Relaxed structures from a DFT study of S on As's site at the As core of the Frank partial of vacancy type in GaAs (F-43m)

They can include metastable forms and reference structures, such as a clean host or a free molecule. Learned potentials proposed many of the starting structures, and made any amorphous part.

The defect in the dipole's cell (As307Ga308S, charge +1), relaxed in r2SCAN:
616
Lattice="21.3215 -21.2769 -1.8854 20.0624 21.2769 1.9412 0 0 16.0337" pbc="T T T"
As 23.965 -11.872 0.049
Ga 26.283 -11.038 0.026
As 26.291 -8.581 0.031
Ga 28.539 -7.617 0.006
As 33.069 -7.457 0.029
Ga 7.871 -6.631 0.044
Ga 35.274 -6.263 0.049
As 28.515 -5.209 0.021
Ga 24.013 -4.544 0.04
As 7.925 -4.155 0.034
Ga 30.558 -3.884 0.033
As 35.281 -3.737 0.048
Ga 10.291 -3.608 -0.017
Ga 3.351 -2.954 0.031
As 24.108 -2.11 0.038
Ga 29.548 -1.7 0.034
Ga 26.372 -1.225 0.021
As 3.494 -0.468 0.043
As 37.709 -0.356 0.049
As 19.102 -18.343 0.091
Ga 21.487 -17.578 0.093
As 21.578 -15.116 0.072
Ga 23.932 -14.334 0.058
Ga 16.943 -14.102 0.077
As 16.999 -11.636 0.071
Ga 19.345 -10.95 0.064
Ga 12.429 -10.405 0.078
As 19.38 -8.5 0.062
As 12.446 -7.948 0.092
Ga 21.702 -7.755 0.052
Ga 14.815 -7.396 0.061
As 21.712 -5.309 0.052
As 14.852 -4.96 0.063
Ga 17.201 -4.34 0.068
Ga 37.639 -2.852 0.054
As 17.265 -1.92 0.089
Ga 19.578 -1.176 0.069
Ga 12.72 -0.698 0.131
Ga 15.045 2.123 0.217
S 12.803 1.545 0.993
Ga 9.451 7.576 1.775
As 7.344 6.194 1.934
As 14.091 7.658 1.918
As 9.527 10.03 1.869
As 16.307 11.025 1.947
Ga 11.683 11.333 1.908
Ga 27.448 -14.283 2.034
As 27.469 -11.784 2.038
Ga 29.684 -10.627 2.013
As 29.762 -8.165 2.03
Ga 25.151 -7.766 2.039
Ga 31.894 -6.787 2.038
As 25.154 -5.315 2.041
Ga 27.413 -4.388 2.025
As 31.891 -4.278 2.039
As 4.506 -3.83 2.033
Ga 6.893 -3.16 2.035
Ga 34.056 -2.937 2.046
As 27.731 -1.957 2.029
Ga 23.005 -1.248 2.048
As 7.166 -0.643 2.028
As 34.066 -0.308 2.04
Ga 4.801 0.324 2.023
Ga 31.875 0.993 2.03
As 22.994 1.179 2.044
Ga 25.302 1.955 2.031
As 4.956 2.825 2.007
As 32.155 3.476 2.021
Ga 7.353 3.625 2.007
Ga 34.539 4.031 2.023
As 25.302 4.362 2.022
As 18.543 4.524 2.043
Ga 27.648 4.929 2.019
Ga 20.834 5.308 2.022
As 34.649 6.518 2.013
As 27.724 7.363 2.004
As 20.847 7.745 1.991
Ga 30.103 7.865 2.008
Ga 23.163 8.484 1.995
Ga 16.34 8.585 1.96
As 30.123 10.324 2
As 23.19 10.928 1.981
Ga 25.53 11.611 1.989
Ga 18.614 11.866 1.962
As 25.567 14.061 1.979
As 18.637 14.321 1.954
Ga 20.977 15.105 1.966
As 21.044 17.565 1.959
As 22.675 -18.405 2.102
Ga 17.934 -17.491 2.094
As 25.111 -15.144 2.066
As 18.059 -15.012 2.081
Ga 20.419 -14.277 2.077
As 20.477 -11.814 2.068
As 13.545 -11.335 2.072
Ga 22.812 -11.044 2.055
Ga 15.898 -10.718 2.075
As 22.841 -8.586 2.053
As 15.923 -8.265 2.077
As 8.958 -7.563 2.057
Ga 18.272 -7.628 2.069
Ga 11.308 -6.971 2.067
As 18.301 -5.19 2.074
As 11.324 -4.482 2.08
Ga 20.615 -4.456 2.06
Ga 13.732 -4.145 2.073
As 20.698 -2.019 2.064
As 13.735 -1.743 2.107
Ga 16.116 -1.099 2.084
Ga 38.948 0.454 2.051
As 16.285 1.294 2.1
Ga 18.553 2.099 2.06
Ga 13.994 5.272 2.144
As 11.568 4.771 2.511
As 12.764 1.522 3.372
As 10.838 6.894 3.644
Ga 12.894 8.282 3.899
As 12.889 10.712 3.919
Ga 15.131 11.771 3.949
As 15.149 14.248 3.941
As 17.503 17.597 3.948
As 19.968 20.877 3.949
Ga 26.27 -11.037 4.044
As 26.282 -8.579 4.045
As 12.448 -7.936 4.049
Ga 28.515 -7.584 4.026
As 33.076 -7.473 4.04
As 28.501 -5.186 4.037
Ga 24.017 -4.545 4.048
Ga 30.557 -3.881 4.04
As 35.281 -3.739 4.048
Ga 3.352 -2.957 4.029
Ga 29.547 -1.697 4.018
Ga 26.374 -1.23 4.044
As 3.498 -0.473 4.003
Ga 1.157 0.398 3.997
As 30.535 0.5 4.038
Ga 35.358 0.514 4.037
As 26.4 1.151 4.045
Ga 21.869 2.021 4.049
Ga 15.092 2.127 4.022
As 8.525 2.621 4.034
As 35.615 3.046 4.032
Ga 3.741 3.657 3.996
As 28.736 4.119 4.043
As 21.915 4.454 4.036
Ga 31.123 4.48 4.038
Ga 24.224 5.195 4.042
Ga 17.451 5.357 4.047
As 31.209 6.939 4.017
Ga 33.573 7.481 4.02
As 24.272 7.625 4
As 17.443 7.785 3.984
Ga 26.612 8.278 3.987
Ga 19.74 8.591 3.997
As 26.641 10.713 3.987
As 19.75 11.037 3.974
Ga 29.015 11.251 4
Ga 22.078 11.8 3.983
As 22.122 14.256 3.972
Ga 24.475 14.972 3.984
Ga 17.467 15.129 3.955
Ga 19.87 18.4 3.958
As 19.104 -18.344 4.102
Ga 21.49 -17.582 4.107
As 21.576 -15.119 4.085
Ga 23.929 -14.339 4.074
Ga 16.941 -14.107 4.083
As 23.957 -11.875 4.062
As 16.999 -11.641 4.076
Ga 19.345 -10.952 4.073
Ga 12.435 -10.393 4.062
As 19.381 -8.501 4.071
Ga 21.704 -7.756 4.06
Ga 14.813 -7.375 4.088
Ga 7.859 -6.633 4.061
Ga 35.276 -6.266 4.056
As 21.715 -5.311 4.062
As 14.842 -4.934 4.103
Ga 17.196 -4.334 4.079
As 7.901 -4.156 4.065
Ga 37.638 -2.851 4.062
As 24.109 -2.112 4.054
As 17.259 -1.914 4.076
Ga 19.573 -1.169 4.058
Ga 12.704 -0.796 4.133
As 37.708 -0.355 4.054
Ga 8.236 0.117 4.15
As 19.567 1.262 4.095
As 15.189 4.513 4.087
Ga 10.268 -3.639 4.184
Ga 10.97 3.153 4.211
As 10.35 -1.211 4.816
Ga 28.615 1.829 4.8
Ga 9.557 7.318 5.791
As 9.6 9.867 5.828
As 7.341 6.151 5.898
As 13.991 7.519 5.93
Ga 11.686 11.308 5.924
Ga 27.486 -14.307 6.045
As 27.485 -11.803 6.033
Ga 29.715 -10.672 5.953
As 29.775 -8.194 6
Ga 31.893 -6.786 6.036
Ga 27.412 -4.379 6.045
As 31.891 -4.273 6.044
As 4.468 -3.847 6.043
As 27.749 -1.951 6.045
As 34.126 -0.338 6.049
Ga 4.661 0.342 6.032
Ga 31.934 0.872 6.04
Ga 25.226 1.915 6.039
As 4.947 2.824 5.999
As 32.152 3.413 6.03
Ga 7.363 3.61 6.019
Ga 34.525 4.021 6.035
As 25.342 4.344 6.028
Ga 27.672 5.064 6.025
Ga 20.814 5.296 6.043
As 34.646 6.51 6.027
As 27.709 7.461 6.012
As 20.859 7.737 5.998
Ga 30.105 7.885 6.015
Ga 16.249 8.515 5.977
Ga 23.172 8.484 6.003
As 30.131 10.339 6.008
As 23.19 10.926 5.989
As 16.282 10.977 5.959
Ga 25.534 11.588 5.997
Ga 18.592 11.843 5.974
As 25.563 14.043 5.991
As 18.627 14.306 5.962
Ga 20.97 15.097 5.972
As 21.043 17.559 5.962
As 22.689 -18.405 6.115
Ga 17.932 -17.49 6.102
As 25.131 -15.146 6.074
As 18.056 -15.01 6.09
Ga 20.414 -14.276 6.086
As 20.474 -11.813 6.078
As 13.535 -11.314 6.08
Ga 22.808 -11.041 6.066
Ga 15.895 -10.73 6.08
As 22.839 -8.583 6.064
As 15.924 -8.284 6.08
Ga 25.148 -7.761 6.051
As 8.972 -7.57 6.063
Ga 18.268 -7.63 6.076
Ga 11.356 -7.092 6.08
As 25.153 -5.311 6.054
As 18.294 -5.195 6.081
As 11.408 -4.66 6.09
Ga 20.608 -4.461 6.066
Ga 13.74 -4.005 6.103
Ga 6.833 -3.166 6.067
Ga 34.072 -2.953 6.053
As 20.667 -2.026 6.07
As 13.856 -1.552 6.148
Ga 22.979 -1.258 6.055
Ga 16.21 -1.036 6.09
As 6.921 -0.634 6.088
Ga 38.957 0.452 6.06
As 22.946 1.168 6.051
As 16.058 1.367 6.138
Ga 18.395 2.114 6.08
As 18.512 4.538 6.073
Ga 13.9 5.072 6.064
As 12.124 3.396 6.32
As 10.38 -1.183 7.344
Ga 28.614 1.831 7.273
As 10.721 6.819 7.831
Ga 12.83 8.191 7.931
As 12.875 10.654 7.931
As 15.142 14.24 7.95
Ga 26.284 -11.038 8.042
As 26.291 -8.582 8.047
Ga 28.539 -7.617 8.02
As 33.071 -7.462 8.045
As 28.515 -5.209 8.036
Ga 30.559 -3.884 8.05
Ga 10.276 -3.615 7.991
Ga 3.352 -2.954 8.049
Ga 26.37 -1.224 8.038
Ga 8.33 0.207 7.967
Ga 1.159 0.399 8.036
As 30.533 0.501 8.038
As 26.4 1.156 8.034
As 8.579 2.816 8.041
As 35.615 3.044 8.039
Ga 3.764 3.656 8.006
As 28.734 4.126 8.012
As 21.924 4.452 8.041
Ga 31.123 4.482 8.018
Ga 24.229 5.194 8.015
As 31.209 6.941 8.018
Ga 33.569 7.496 8.025
As 24.27 7.624 8.013
As 17.445 7.78 7.979
Ga 26.61 8.276 8.033
Ga 19.741 8.585 7.99
As 26.638 10.709 8.013
As 19.749 11.031 7.979
Ga 29.01 11.25 8.011
Ga 15.11 11.754 7.955
Ga 22.074 11.794 7.99
As 22.111 14.248 7.98
Ga 24.459 14.96 7.988
Ga 17.463 15.126 7.963
As 17.505 17.598 7.955
Ga 19.878 18.402 7.965
As 19.993 20.88 7.958
As 19.103 -18.343 8.108
Ga 21.489 -17.579 8.11
As 21.578 -15.116 8.088
Ga 23.933 -14.335 8.074
Ga 16.942 -14.101 8.094
As 23.966 -11.873 8.065
As 16.998 -11.635 8.088
Ga 19.344 -10.949 8.082
Ga 12.428 -10.401 8.096
As 19.379 -8.499 8.08
As 12.444 -7.943 8.11
Ga 21.701 -7.754 8.069
Ga 14.811 -7.387 8.077
Ga 7.864 -6.638 8.062
Ga 35.274 -6.266 8.066
As 21.711 -5.308 8.07
As 14.845 -4.951 8.079
Ga 24.012 -4.543 8.057
Ga 17.193 -4.329 8.085
As 7.914 -4.167 8.052
As 35.281 -3.739 8.065
Ga 37.639 -2.853 8.072
As 24.106 -2.109 8.056
As 17.249 -1.909 8.108
Ga 29.548 -1.699 8.051
Ga 19.565 -1.171 8.085
Ga 12.693 -0.592 8.123
As 3.498 -0.469 8.062
As 37.71 -0.357 8.066
Ga 35.359 0.512 8.061
As 19.569 1.259 8.053
Ga 21.868 2.019 8.055
Ga 10.736 4.293 8.144
As 15.101 4.521 8.116
Ga 17.382 5.352 8.077
Ga 14.948 2.121 8.237
As 12.594 1.738 8.909
Ga 9.479 7.551 9.784
As 7.357 6.186 9.949
As 14.092 7.651 9.938
As 9.537 10.012 9.881
Ga 11.685 11.326 9.923
Ga 27.451 -14.286 10.044
Ga 29.686 -10.63 10.019
As 29.763 -8.166 10.041
Ga 27.413 -4.388 10.04
As 27.731 -1.957 10.045
As 7.178 -0.648 10.048
Ga 4.813 0.322 10.041
Ga 31.875 0.993 10.046
Ga 25.299 1.955 10.049
As 4.971 2.822 10.026
As 32.155 3.477 10.038
Ga 7.375 3.616 10.033
Ga 34.539 4.031 10.04
As 25.301 4.362 10.04
Ga 27.647 4.929 10.037
Ga 20.825 5.307 10.041
As 34.648 6.519 10.03
As 27.724 7.363 10.022
As 20.844 7.744 10.008
Ga 30.102 7.866 10.025
Ga 23.16 8.482 10.013
Ga 16.337 8.584 9.977
As 30.123 10.325 10.017
As 23.187 10.925 9.998
As 16.307 11.024 9.965
Ga 25.527 11.607 10.006
Ga 18.613 11.866 9.98
As 25.562 14.055 9.995
As 18.637 14.321 9.971
Ga 20.977 15.105 9.983
As 21.045 17.565 9.976
As 22.678 -18.406 10.118
Ga 17.934 -17.491 10.11
As 25.113 -15.145 10.08
As 18.059 -15.012 10.097
Ga 20.419 -14.277 10.093
As 20.477 -11.814 10.084
As 27.471 -11.786 10.052
As 13.545 -11.333 10.089
Ga 22.812 -11.044 10.071
Ga 15.896 -10.714 10.091
As 22.841 -8.586 10.069
As 15.92 -8.261 10.092
Ga 25.15 -7.766 10.054
As 8.957 -7.562 10.074
Ga 18.269 -7.623 10.085
Ga 11.306 -6.959 10.085
Ga 31.894 -6.789 10.052
As 25.153 -5.315 10.057
As 18.296 -5.186 10.088
As 11.321 -4.471 10.096
Ga 20.611 -4.454 10.076
As 31.891 -4.279 10.054
Ga 13.729 -4.114 10.086
As 4.506 -3.832 10.051
Ga 6.894 -3.162 10.054
Ga 34.057 -2.938 10.062
As 20.693 -2.017 10.078
As 13.709 -1.717 10.097
Ga 23.001 -1.247 10.064
Ga 16.086 -1.075 10.098
As 34.066 -0.308 10.057
Ga 38.95 0.454 10.068
As 22.989 1.18 10.061
As 16.259 1.315 10.105
Ga 18.526 2.099 10.077
As 18.534 4.526 10.058
Ga 13.987 5.26 10.146
As 11.567 4.735 10.561
As 12.738 1.509 11.412
As 10.846 6.879 11.672
Ga 12.892 8.276 11.917
As 12.89 10.707 11.937
Ga 28.515 -7.585 12.038
Ga 3.354 -2.957 12.047
Ga 29.547 -1.698 12.033
As 3.504 -0.473 12.02
Ga 1.162 0.398 12.014
Ga 15.038 2.119 12.031
As 35.615 3.046 12.048
Ga 3.745 3.655 12.009
As 31.209 6.94 12.034
Ga 33.573 7.482 12.037
As 24.271 7.624 12.017
As 17.438 7.78 12.002
Ga 26.611 8.278 12.005
Ga 19.736 8.588 12.013
As 26.641 10.713 12.004
As 19.748 11.035 11.991
Ga 29.015 11.252 12.018
Ga 15.13 11.769 11.967
Ga 22.076 11.798 12
As 15.149 14.246 11.959
As 22.12 14.255 11.99
Ga 24.473 14.971 12.001
Ga 17.467 15.128 11.973
As 17.503 17.597 11.965
Ga 19.871 18.399 11.975
As 19.969 20.876 11.967
As 19.104 -18.344 12.118
Ga 21.489 -17.582 12.121
As 21.576 -15.119 12.1
Ga 23.93 -14.339 12.087
Ga 16.941 -14.106 12.099
As 23.958 -11.875 12.077
As 16.999 -11.64 12.092
Ga 19.345 -10.951 12.088
Ga 26.271 -11.037 12.057
Ga 12.435 -10.389 12.079
As 26.282 -8.579 12.06
As 19.381 -8.5 12.086
As 12.447 -7.931 12.065
Ga 21.703 -7.756 12.075
As 33.075 -7.471 12.056
Ga 14.811 -7.369 12.104
Ga 7.859 -6.631 12.078
Ga 35.275 -6.266 12.072
As 21.714 -5.31 12.077
As 28.502 -5.187 12.051
As 14.839 -4.928 12.113
Ga 24.016 -4.545 12.064
Ga 17.192 -4.329 12.094
As 7.903 -4.154 12.084
Ga 30.557 -3.881 12.055
As 35.281 -3.739 12.065
Ga 37.638 -2.851 12.079
As 24.109 -2.112 12.068
As 17.253 -1.909 12.079
Ga 19.568 -1.167 12.072
Ga 26.374 -1.23 12.06
As 37.708 -0.355 12.07
As 30.535 0.5 12.055
Ga 35.358 0.514 12.053
As 26.401 1.15 12.061
As 19.561 1.264 12.106
Ga 21.863 2.021 12.066
As 8.554 2.625 12.066
As 28.736 4.12 12.059
As 15.171 4.506 12.105
As 21.911 4.454 12.053
Ga 31.124 4.48 12.054
Ga 24.22 5.195 12.059
Ga 17.433 5.35 12.062
Ga 10.269 -3.63 12.207
Ga 12.707 -0.779 12.152
Ga 8.249 0.126 12.173
Ga 11.024 3.103 12.3
Ga 28.615 1.829 12.816
As 10.362 -1.204 12.858
Ga 9.543 7.334 13.785
As 9.594 9.877 13.842
As 7.337 6.153 13.912
Ga 11.684 11.31 13.937
As 27.483 -11.799 14.049
Ga 29.71 -10.664 13.967
As 29.773 -8.188 14.017
As 4.946 2.826 14.016
As 32.152 3.413 14.046
Ga 7.363 3.61 14.029
As 25.343 4.343 14.044
Ga 27.673 5.064 14.041
As 34.647 6.511 14.043
As 13.988 7.517 13.952
As 27.71 7.461 14.029
As 20.857 7.735 14.014
Ga 30.106 7.886 14.032
Ga 16.247 8.512 13.995
Ga 23.17 8.483 14.02
As 30.131 10.34 14.025
As 23.189 10.925 14.006
As 16.281 10.974 13.977
Ga 25.533 11.589 14.014
Ga 18.591 11.841 13.991
As 25.563 14.043 14.008
As 18.627 14.304 13.98
Ga 20.969 15.096 13.99
As 21.043 17.559 13.98
As 22.685 -18.404 14.13
Ga 17.932 -17.49 14.118
As 25.128 -15.144 14.089
As 18.056 -15.009 14.106
Ga 20.415 -14.276 14.102
Ga 27.48 -14.303 14.058
As 20.475 -11.813 14.093
As 13.535 -11.314 14.095
Ga 22.808 -11.041 14.082
Ga 15.896 -10.73 14.096
As 22.84 -8.584 14.08
As 15.924 -8.284 14.094
Ga 25.149 -7.762 14.066
As 8.974 -7.568 14.079
Ga 18.269 -7.631 14.091
Ga 11.357 -7.089 14.099
Ga 31.892 -6.783 14.051
As 25.154 -5.311 14.069
As 18.295 -5.196 14.093
As 11.411 -4.656 14.11
Ga 20.609 -4.462 14.082
Ga 27.413 -4.381 14.061
As 31.89 -4.271 14.061
Ga 13.747 -4.015 14.123
As 4.47 -3.846 14.061
Ga 6.836 -3.161 14.084
Ga 34.072 -2.952 14.07
As 20.668 -2.027 14.082
As 27.75 -1.953 14.061
Ga 22.981 -1.259 14.07
Ga 16.229 -1.047 14.107
As 6.93 -0.627 14.108
As 34.126 -0.338 14.065
Ga 4.664 0.344 14.051
Ga 38.957 0.452 14.076
Ga 31.934 0.872 14.056
As 22.948 1.168 14.065
As 16.059 1.354 14.133
Ga 25.227 1.914 14.054
Ga 18.4 2.112 14.097
Ga 34.525 4.021 14.051
As 18.504 4.535 14.088
Ga 13.874 5.07 14.077
Ga 20.809 5.295 14.06
As 13.874 -1.559 14.156
As 12.134 3.39 14.433
Ga 28.615 1.831 15.289
As 10.388 -1.15 15.395
As 10.686 6.874 15.845
Ga 12.826 8.201 15.946
As 12.871 10.66 15.948
Ga 8.314 0.244 15.995
As 26.401 1.155 16.049
Ga 3.757 3.658 16.019
As 28.735 4.125 16.029
Ga 31.124 4.481 16.035
Ga 24.231 5.194 16.031
As 31.209 6.941 16.035
Ga 33.569 7.495 16.041
As 24.271 7.624 16.029
As 17.438 7.765 15.997
Ga 26.611 8.276 16.05
Ga 19.737 8.577 16.007
As 26.639 10.71 16.029
As 19.746 11.025 15.996
Ga 29.011 11.25 16.028
Ga 15.109 11.755 15.971
Ga 22.072 11.791 16.007
As 15.142 14.241 15.967
As 22.111 14.247 15.997
Ga 24.46 14.96 16.005
Ga 17.463 15.126 15.979
As 17.504 17.598 15.972
Ga 19.877 18.402 15.982
As 19.993 20.88 15.973
Ga 1.156 0.4 16.052
As 30.533 0.5 16.055
Ga 35.359 0.512 16.078
As 19.578 1.255 16.066
Ga 21.876 2.018 16.071
As 8.581 2.847 16.06
As 35.615 3.044 16.055
Ga 10.726 4.39 16.148
As 15.074 4.517 16.139
As 21.926 4.451 16.055
Ga 17.378 5.333 16.1
